{"formula": "TaRuCo", "sg": "P63/mmc", "case": "(10-10) surface, 7.3 Å film", "xc": "DFT-r2SCAN", "surface energy [J/m2]": 2.58}
{"formula": "Mg3Zr4", "sg": "P63/m", "case": "(0001) surface, 12.4 Å film", "xc": "r2SCAN+rVV10", "surface energy [J/m2]": 1.48}
{"formula": "Cr2La3N6", "sg": "I4/mmm", "case": "(101)-oriented surface, t_film = 7.5 Å", "xc": "PET-OMat-S (machine-learned potential)", "surface energy [J/m2]": 0.94}
{"formula": "Fr2Se3", "sg": "Cmc21", "case": "(110)-oriented surface, t_film = 13.0 Å", "xc": "PET-MAD-S 1.6 (machine-learned potential)", "surface energy [J/m2]": 0.21}
{"formula": "GaSb2Ti5", "sg": "I4/mcm", "case": "(101)-oriented surface, t_film = 4.6 Å", "xc": "DFT-PBEsol", "surface energy [J/m2]": 1.66}
{"formula": "Mg3Pd3Ga2", "sg": "Cmcm", "case": "(001) surface, 13.1 Å film", "xc": "DFT-HSE06", "remark": "doubtful: it includes the strain energy of another functional's geometry", "surface energy [J/m2]": 0.99}
{"formula": "Ir5MoV4", "sg": "P4/mmm", "case": "(110)-oriented surface, t_film = 7.7 Å", "xc": "DFT (LDA)", "remark": "doubtful: it includes the strain energy of another functional's geometry", "surface energy [J/m2]": 3.87}
{"formula": "MoRh4", "sg": "I4/m", "case": "(110)-oriented surface, t_film = 4.3 Å", "xc": "HSE12", "remark": "doubtful: it includes the strain energy of another functional's geometry", "surface energy [J/m2]": 2.73}
{"formula": "RuSi2Sr", "sg": "P21/m", "case": "(100)-oriented surface, t_film = 9.0 Å", "xc": "mBEEF", "remark": "doubtful: it includes the strain energy of another functional's geometry", "surface energy [J/m2]": 1.00}
{"formula": "BaPdGe", "sg": "P213", "case": "(110) surface, 14.3 Å film", "xc": "rev-vdW-DF2", "remark": "doubtful: it includes the strain energy of another functional's geometry", "surface energy [J/m2]": 0.91}
{"formula": "Y5SnSe4", "sg": "I4/m", "case": "(100) surface, 4.6 Å film", "xc": "DFT-r2SCAN", "surface energy [J/m2]": 0.88}
{"formula": "MnNi3", "sg": "P63/mmc", "case": "(0001)-oriented surface, t_film = 6.1 Å", "xc": "DFT-HSE06", "remark": "doubtful: it includes the strain energy of another functional's geometry", "surface energy [J/m2]": 1.57}